1. H6SeSBr2 (R3m): RPA@r²SCAN formation energy from the elements -0.19 eV/atom
2. tin cadmium sulfide (Sn3Cd2S5) (C2/m): r²SCAN formation energy from the elements -0.51 eV/atom
3. indium nickel oxide (InNiO3) (Pnma): r²SCAN formation energy from the elements -1.41 eV/atom
4. Ag2IrBr6 (R-3): r²SCAN+D3(BJ)-ATM (remark: doubtful: it includes the strain energy of another functional's geometry) formation energy from the elements -0.57 eV/atom